1. PtTe₂ (platinum ditelluride) in P-3m1: DFT (LDA) electronic DOS in a window of about ±0.2 eV centered on the Fermi energy 0.418 states/eV per atom, mean Fermi velocity ⟨vF⟩ 6.007 10⁵ m/s
2. IrMn in P4/mmm, uniaxially strained by -1.5% along [110]: DFT-PBEsol electronic DOS in a window of about ±0.2 eV centered on the Fermi energy 0.964 states/eV per atom, mean Fermi velocity ⟨vF⟩ 4.927 10⁵ m/s, electron spin polarization in an energy window around EF 11.65 %
3. WMoC₂ in Pmm2: DFT-PBEsol electronic DOS in a window of about ±0.2 eV centered on the Fermi energy 0.186 states/eV per atom, mean Fermi velocity ⟨vF⟩ 5.072 10⁵ m/s
4. SnReS₄ in P3m1: DFT (LDA) electronic DOS in a window of about ±0.2 eV centered on the Fermi energy 0.605 states/eV per atom, electron spin polarization in an energy window around EF 31.98 %, max. atomic spin moment ms 0.434 Bohr magnetons
5. Ta5VN3 in Cm: DFT-r2SCAN electronic DOS in a window of about ±0.2 eV centered on the Fermi energy 0.381 states/eV per atom
6. WTiO₄ in Cmmm, -1.5% equibiaxial strain in (100): DFT-PBEsol electronic DOS in a window of about ±0.2 eV centered on the Fermi energy 0.571 states/eV per atom, strain energy 9.294 meV per atom, half-trace of the in-plane stress tensor (compression negative) -9.617 GPa
7. RbLi₂CuS₂ in P-6m2: DFT (LDA) (remark: doubtful) electronic DOS in a window of about ±0.2 eV centered on the Fermi energy 0.043 states/eV per atom
8. MoFeGa in I4mm, +2.4% uniaxial strain along [001]: AM05 (remark: doubtful) electronic DOS in a window of about ±0.2 eV centered on the Fermi energy 0.707 states/eV per atom, mean Fermi velocity ⟨vF⟩ 3.101 10⁵ m/s, strain energy 2.234 meV per atom, uniaxial tensile stress (negative in compression) 2.748 GPa
9. NiCoSi₄ in P4/mmm: vdW-DF2 electronic DOS in a window of about ±0.2 eV centered on the Fermi energy 0.185 states/eV per atom
10. TiMoCN in R3m: DFT-PBEsol electronic DOS in a window of about ±0.2 eV centered on the Fermi energy 0.390 states/eV per atom, mean Fermi velocity ⟨vF⟩ 5.229 10⁵ m/s
11. 3R-CaSi2 in R-3m, -2.4% biaxial strain in the (0001) plane: DFT-PBE electronic DOS in a window of about ±0.2 eV centered on the Fermi energy 0.217 states/eV per atom, mean Fermi velocity ⟨vF⟩ 4.126 10⁵ m/s, strain energy 13.40 meV per atom, half-trace of the in-plane stress tensor (compression negative) -4.180 GPa
12. ZrReSi in P-62m: DFT-r2SCAN electronic DOS in a window of about ±0.2 eV centered on the Fermi energy 0.243 states/eV per atom
13. CsCl-type thorium monophosphide: DFT-PBEsol electronic DOS in a window of about ±0.2 eV centered on the Fermi energy 0.726 states/eV per atom, mean Fermi velocity ⟨vF⟩ 5.195 10⁵ m/s
14. TaNbCN in P3m1, +2.4% uniaxial strain along [0001]: DFT-r2SCAN electronic DOS in a window of about ±0.2 eV centered on the Fermi energy 0.522 states/eV per atom, mean Fermi velocity ⟨vF⟩ 3.735 10⁵ m/s, strain energy 15.00 meV per atom, uniaxial tensile stress (negative in compression) 17.64 GPa
15. TaPtS₄ in P2/m, 2 GPa: r2SCAN+rVV10 electronic DOS in a window of about ±0.2 eV centered on the Fermi energy 0.550 states/eV per atom
16. CoRhAl₂ in P4/mmm, using the RuRhAl₂ cell parameters: DFT (LDA) electronic DOS in a window of about ±0.2 eV centered on the Fermi energy 0.401 states/eV per atom, mean Fermi velocity ⟨vF⟩ 3.607 10⁵ m/s, max. atomic spin moment ms 0.000 Bohr magnetons